Formula; Symmetry; System; Functional; Remark; Result
Cl3 Np1; P63/m, no. 176; -; PBEsol; -; total magnetic moment per atom 1.00 μ_B/atom
AgTlVF6; F-43m; -; PBEsol; doubtful: the average over energy may be far from the value at the Fermi level itself, and can even change the other way; near-Fermi-level density of states (DOS, window half-width ≈ 0.2 eV) 0.915 states/eV per atom
Pd2Rh2Cu; Cmcm; -; SevenNet-0 (machine-learned potential); -; bulk modulus B 190 GPa
ordered Ba0.5Sr0.5Ge2; P2/m, no. 10; constrained to the BaSrSi4 lattice; LDA; -; calculated band gap 0.00 eV
zircon-type GdVO4; -; uniaxial [001] strain of -2.4%; HSE06+BSE; doubtful; "electron–hole binding energy of the lowest direct excitonic state 1.329 eV; n at 589 nm including e–h interaction 2.144"
C1 Mo1 N1 Ti1; P4/mmm, no. 123; -; optB88-vdW; -; softest optical mode frequency at q = 0 (negative if unstable) 184.8 cm⁻¹
Co4 Ir3; Imm2, no. 44; -; HSE06; "not the ground state; doubtful: it includes the strain energy of another functional's geometry"; formation energy from the elements -0.03 eV per atom
Ag2CdSnSTe3; Cc; -; PBEsol; -; cell volume per atom 30.2 Å^3/atom